DFT results

r²SCAN gives SrCaMgPAs (space group Cmc2_1, no. 36) ((100) biaxial strain, ε_∥ = +3.6%, ε_⊥ = 0) a mean electron effective mass of 0.40 electron masses.